We ran DFT-PBEsol on La3Si2 (P4/mbm) (constrained to the Pu3Si2 lattice) and found that its lowest optical-branch frequency at the BZ center (negative for an imaginary mode) is -81.59 cm^-1.
When SnTe2 (tin ditelluride) (P63mc) is calculated with mBEEF (remark: doubtful), the near-Fermi-level density of states (DOS, window half-width ≈ 0.2 eV) is 0.347 states/eV per atom.